First-principles data

With PBEsol+D3, we obtain for AlGa3N4 (P3m1, No. 156) (+1.6% uniaxial strain along [0001], other dimensions held) an average electron effective mass of 0.19 m₀. Calculations on Al2N5Sc2Y (R-3m, No. 166) with r²SCAN yield an average electron effective mass of 0.34 m₀.